[r2SCAN+rVV10] cubic Cl6K2Tc in Fm-3m: ΔHf = -1.71 eV atom⁻¹